Computed values

## strontium ruthenium molybdenum oxide (Sr₂RuMoO₈) in I4̄, #82
HSE06 results
calculated band gap: 2.48 eV

## rubidium scandium iridium oxide (Rb₁₅Sc₇Ir₈O₃₀) in C2/m, #12
HSE06 results
calculated band gap: 3.34 eV

## CaCN2 in P63/mmc
HSE06 results
calculated band gap: 4.84 eV

## Lu-Tc-In compound Lu₂Tc₃In in P6₃/mmc, #194
r²SCAN results
calculated band gap: 0.00 eV

## copper zinc aluminum selenide (Cu₆Zn₇Al₄Se₁₆) in I4̄3m, #217
HSE06 results
calculated band gap: 1.60 eV

## barium silver oxide (Ba₃Ag₂O₅) in Pbca, #61
HSE06 results
calculated band gap: 1.87 eV

## HgTiTeO₆ in P312, #149
HSE06 results
calculated band gap: 2.73 eV

## ordered Mg₀.₁₂₅Cd₀.₈₇₅Te in F4̄3m, #216
HSE06 results
calculated band gap: 1.76 eV

## Mg₃Se₂S in I4̄m2, #119
DD-r2SCANH with spin-orbit coupling results
calculated band gap: 4.72 eV

## Bi₂OF₄ in C2/c, #15
G0W0 with spin-orbit coupling results
calculated band gap: 5.74 eV

## Ho₃Ac(OH)₁₂ in Cm, #8
r²SCAN results
remark: 4f levels left out
calculated band gap: 4.17 eV

## O3-sodium chromite in R3̄m, #166
HSE06 results
calculated band gap: 4.87 eV